Calculated properties

compound & space group & system & functional & remark & result \\
\hline
I4$_{1}$/amd Sn (110)/I$\bar{4}$ Ni$_{3}$P (110) interface & - & - & r2SCAN+rVV10 & - & work of separation (WoS) 2.06 J/m²; shortest interatomic distance across the interface 2.50 Å; work function of Sn minus that of Ni$_{3}$P -0.327 eV \\
LiSr2Ni16 & R3m & (01-12) surface & DFT-r2SCAN & - & surface energy per unit area 1.67 J/m² \\
R-3m KSmS2(10-11) on F-43m ZnS(110) & - & - & r2SCAN+rVV10 & - & work of separation (WoS) 0.317 J/m²; shortest interatomic distance across the interface 2.33 Å; dipole potential step across the interface -1.36 eV \\
P63/mmc RhTe(10-10) on Fd-3m Si(110), fit 2 & - & - & r2SCAN+rVV10 & this method failed a lab check: work of separation & work of separation (WoS) 2.31 J/m² \\
F$\bar{4}$3m InP (110)/Fdd2 Ag$_{2}$O$_{3}$ (010) interface & - & - & r2SCAN+rVV10 with HSE06 band edges & - & valence band offset of InP with respect to Ag$_{2}$O$_{3}$ 1.01 eV; conduction band offset of InP with respect to Ag$_{2}$O$_{3}$ 0.689 eV \\
P$\bar{4}$m2 Si$_{3}$Ge (110) [diamond structure (100)]/I$\bar{4}$2m Ag$_{2}$ZnSnS$_{4}$ (001) interface & - & - & r2SCAN+rVV10 with HSE06 band edges & - & valence band offset of Si$_{3}$Ge with respect to Ag$_{2}$ZnSnS$_{4}$ 1.02 eV; conduction band offset of Si$_{3}$Ge with respect to Ag$_{2}$ZnSnS$_{4}$ 0.523 eV \\
Fm$\bar{3}$m NaCl (100)/F$\bar{4}$3m Li$_{2}$AgSb (110) interface & - & - & r2SCAN+rVV10 & - & work of separation (WoS) 0.343 J/m²; shortest interatomic distance across the interface 2.30 Å; dipole potential step across the interface -0.420 eV \\
Fm$\bar{3}$m Cu (100)/Pnma SrHfO$_{3}$ (010) interface & - & - & r2SCAN+rVV10 & - & shortest interatomic distance across the interface 2.02 Å; dipole potential step across the interface 1.43 eV \\
I4/mcm Zr2Ni(101) on P-3m1 PtS2(0001) & - & - & r2SCAN+rVV10 with HSE06 band edges & this method failed a lab check: a barrier's change between two metals on one substrate & φ$_{Bn}$ 0.992 eV; φ$_{Bp}$ 0.208 eV \\
C2/c Ta2O5(100) on I4/mmm RbAgO(101) & - & - & r2SCAN+rVV10 with HSE06 band edges & - & valence band offset of Ta$_{2}$O$_{5}$ with respect to RbAgO -2.24 eV; conduction band offset of Ta$_{2}$O$_{5}$ with respect to RbAgO -0.438 eV \\
InP–In$_{0.5}$Ga$_{0.5}$As heterointerface, pseudomorphic on In$_{0.8125}$Al$_{0.1875}$P(001) & - & - & HSE06 with spin–orbit coupling & - & conduction band offset of In$_{0.5}$Ga$_{0.5}$As with respect to InP -0.253 eV; valence band offset of InP with respect to In$_{0.5}$Ga$_{0.5}$As -0.440 eV; calculated bandgap of InP 1.41 eV; calculated bandgap of In$_{0.5}$Ga$_{0.5}$As 0.711 eV \\
Fd$\bar{3}$m PrMg$_{2}$ (100)/Fm$\bar{3}$m SnF$_{3}$ (100) interface & - & - & r2SCAN+rVV10 & this method failed a lab check: work of separation & work of separation (WoS) 5.65 J/m² \\
P$\bar{1}$ CaGe$_{2}$O$_{5}$ (10$\bar{1}$)/P3$_{2}$21 SiO$_{2}$ (10$\bar{1}$0) interface & - & - & r2SCAN+rVV10 & - & shortest interatomic distance across the interface 1.56 Å \\
Im$\bar{3}$m Na (110)/Pnma YCuS$_{2}$ (100) interface & - & - & r2SCAN+rVV10 & this method failed a lab check: work of separation & work of separation (WoS) 0.570 J/m² \\
R$\bar{3}$m RbLaO$_{2}$ (0001)/Fm$\bar{3}$m ZrO$_{2}$ (111) interface & - & - & r2SCAN+rVV10 with HSE06 band edges & - & valence band offset of RbLaO$_{2}$ with respect to ZrO$_{2}$ 3.92 eV; conduction band offset of RbLaO$_{2}$ with respect to ZrO$_{2}$ 3.67 eV \\
P6$_{3}$/mcm Nb$_{5}$N$_{6}$ (10$\bar{1}$0)/I4/mcm Hf$_{2}$Si (101) interface & - & - & r2SCAN+rVV10 & - & work of separation (WoS) 3.81 J/m²; shortest interatomic distance across the interface 2.11 Å; work function of Nb$_{5}$N$_{6}$ minus that of Hf$_{2}$Si 0.0799 eV \\
R$\bar{3}$m Bi$_{2}$Se$_{3}$ (0001) with a Cmcm Fe$_{3}$Al$_{2}$Si$_{4}$ (010) overlayer & - & - & r2SCAN+rVV10 with HSE06 band edges & this method failed a lab check: a barrier's change between two metals on one substrate & φ$_{Bp}$ 1.00 eV \\
F$\bar{4}$3m CdSe (110)/Pnma MoO$_{3}$ (100) interface, lattice match 2 & - & - & r2SCAN+rVV10 with HSE06 band edges & - & valence band offset of CdSe with respect to MoO$_{3}$ 2.76 eV; conduction band offset of CdSe with respect to MoO$_{3}$ 0.942 eV \\
ordered Sr$_{0.5}$Ca$_{0.5}$Al$_{2}$ & Imm2 & - & DFT-r2SCAN & - & K$_{0}$ 51 GPa \\
Cu$_{6}$YGe$_{2}$ & P4/mmm & - & DFT-r2SCAN & - & volume 14.4 A^3/atom \\
R$\bar{3}$m NaInS$_{2}$ (10$\bar{1}$4)/Fm$\bar{3}$m BaTe (100) interface & - & - & r2SCAN+rVV10 & - & work of separation (WoS) 0.406 J/m²; shortest interatomic distance across the interface 3.07 Å; dipole potential step across the interface 0.297 eV \\
I4/mmm TiGa$_{3}$ (001)/Fm$\bar{3}$m LaMg$_{3}$ (100) interface & - & - & r2SCAN+rVV10 & - & work of separation (WoS) 2.17 J/m²; shortest interatomic distance across the interface 3.02 Å; work function of TiGa$_{3}$ minus that of LaMg$_{3}$ 1.38 eV \\
Im$\bar{3}$m Na (111)/P6$_{3}$/mmc Ti (0001) interface & - & - & r2SCAN+rVV10 & - & work of separation (WoS) 1.29 J/m²; shortest interatomic distance across the interface 3.15 Å; work function of Na minus that of Ti -2.01 eV \\
P42/mnm SnO2(110) on C2/m CuNbO3(110) & - & - & r2SCAN+rVV10 & - & work of separation (WoS) 1.75 J/m²; shortest interatomic distance across the interface 2.07 Å \\